Simulation summary

| compound | space group | system | theory | remark | result |
|---|---|---|---|---|---|
| C$_{6}$H$_{4}$N$_{10}$S$_{2}$Zn | C2/c | hole-type charge carriers | r2SCAN + SOC | The undoped crystal's own electrons and holes change the coefficient by 10 μV/K or more up to 10¹⁸ per cm³ at 900 K, and the second set's often at heavier doping and lower temperature too. Those values hang on the gap, and on giving electrons and holes the same relaxation time. r2SCAN usually makes a gap too narrow. HSE06 gives these bands a gap of 2.39 eV; The holes are so heavy that they may hop rather than move in bands, which the calculation assumes | S (900 K, doping 1e+18 cm⁻³) 775 uV/K; S (900 K, doping 1e+19 cm⁻³) 612 uV/K; S (900 K, doping 1e+20 cm⁻³) 414 uV/K; S (900 K, doping 1e+21 cm⁻³) 214 uV/K |
| RbZn$_{4}$P$_{3}$ | P4/mmm | hole-type charge carriers | r2SCAN + SOC | The undoped crystal's own electrons and holes change the coefficient by 10 μV/K or more up to 10¹⁹ per cm³ at 600 K and up to 10²⁰ at 900 K, and the second set's often at heavier doping and lower temperature too. Those values, of which some even have their sign reversed, hang on the gap, and on giving electrons and holes the same relaxation time. r2SCAN usually makes a gap too narrow. HSE06 gives these bands a gap of 0.96 eV | S (900 K, doping 1e+18 cm⁻³) -110 uV/K; S (900 K, doping 1e+19 cm⁻³) 86 uV/K; S (900 K, doping 1e+20 cm⁻³) 312 uV/K; S (900 K, doping 1e+21 cm⁻³) 137 uV/K |
| Sr$_{3}$In$_{4}$Pb | Cmcm | hole-type charge carriers | HSE06 + SOC | - | S (900 K, doping 1e+18 cm⁻³) 4 uV/K; S (900 K, doping 1e+19 cm⁻³) 4 uV/K; S (900 K, doping 1e+20 cm⁻³) 7 uV/K; S (900 K, doping 1e+21 cm⁻³) 22 uV/K |
| WO$_{3}$ | Pnma | hole-type charge carriers | r2SCAN + SOC | The undoped crystal's own electrons and holes change the coefficient by 10 μV/K or more up to 10¹⁹ per cm³ at 900 K, and the second set's often at heavier doping and lower temperature too. Those values hang on the gap, and on giving electrons and holes the same relaxation time. r2SCAN usually makes a gap too narrow. HSE06 gives these bands a gap of 1.95 eV | S (900 K, doping 1e+18 cm⁻³) 161 uV/K; S (900 K, doping 1e+19 cm⁻³) 688 uV/K; S (900 K, doping 1e+20 cm⁻³) 504 uV/K; S (900 K, doping 1e+21 cm⁻³) 306 uV/K |
| K2Pb(OH)6 | R-3 | holes | HSE06 + SOC | - | S (900 K, doping 1e+18 cm⁻³) 853 uV/K; S (900 K, doping 1e+19 cm⁻³) 655 uV/K; S (900 K, doping 1e+20 cm⁻³) 456 uV/K; S (900 K, doping 1e+21 cm⁻³) 256 uV/K |
| ThAgPO | P4/nmm | conduction-band electrons | HSE06 + SOC | - | S (900 K, doping 1e+18 cm⁻³) -93 uV/K; S (900 K, doping 1e+19 cm⁻³) -220 uV/K; S (900 K, doping 1e+20 cm⁻³) -105 uV/K |
| KHC3O2 | P21/c | holes | HSE06 + SOC | The holes are so heavy that they may hop rather than move in bands, which the calculation assumes | S (900 K, doping 1e+18 cm⁻³) 818 uV/K; S (900 K, doping 1e+19 cm⁻³) 620 uV/K; S (900 K, doping 1e+20 cm⁻³) 420 uV/K; S (900 K, doping 1e+21 cm⁻³) 215 uV/K |
| CaS$_{2}$O$_{7}$ | P$\bar{1}$ | conduction-band electrons | r2SCAN + SOC | - | S (900 K, doping 1e+18 cm⁻³) -586 uV/K; S (900 K, doping 1e+19 cm⁻³) -388 uV/K; S (900 K, doping 1e+20 cm⁻³) -199 uV/K; S (900 K, doping 1e+21 cm⁻³) -47 uV/K |
| ZrCoP | Pnma | hole-type charge carriers | r2SCAN + SOC | The undoped crystal's own electrons and holes change the coefficient by 10 μV/K or more up to 10²¹ per cm³ at 300 K, up to 10²¹ at 600 K and up to 10²¹ at 900 K, and the second set's often at heavier doping and lower temperature too. Those values, of which some even have their sign reversed, hang on the overlap, and on giving electrons and holes the same relaxation time. r2SCAN can close a real gap. HSE06 gives these bands no gap | S (900 K, doping 1e+18 cm⁻³) -29 uV/K; S (900 K, doping 1e+19 cm⁻³) -29 uV/K; S (900 K, doping 1e+20 cm⁻³) -25 uV/K; S (900 K, doping 1e+21 cm⁻³) 13 uV/K |
| Hg$_{2}$CdS$_{3}$ | Cmc2$_{1}$ | conduction-band electrons | HSE06 + SOC | - | S (900 K, doping 1e+18 cm⁻³) -356 uV/K; S (900 K, doping 1e+19 cm⁻³) -176 uV/K |
| Sr$_{2}$P$_{4}$O$_{12}$·6H$_{2}$O | P$\bar{1}$ | conduction-band electrons | HSE06 + SOC | - | S (900 K, doping 1e+18 cm⁻³) -550 uV/K; S (900 K, doping 1e+19 cm⁻³) -353 uV/K; S (900 K, doping 1e+20 cm⁻³) -168 uV/K |
| anticotunnite Mg$_{2}$Si | - | conduction-band electrons | r2SCAN + SOC | The undoped crystal's own electrons and holes change the coefficient by 10 μV/K or more up to 10²⁰ per cm³ at 300 K, up to 10²¹ at 600 K and up to 10²¹ at 900 K, and the second set's often at heavier doping and lower temperature too. Those values, of which some even have their sign reversed, hang on the overlap, and on giving electrons and holes the same relaxation time. r2SCAN can close a real gap | S (900 K, doping 1e+18 cm⁻³) 10 uV/K; S (900 K, doping 1e+19 cm⁻³) 10 uV/K; S (900 K, doping 1e+20 cm⁻³) 6 uV/K; S (900 K, doping 1e+21 cm⁻³) -26 uV/K |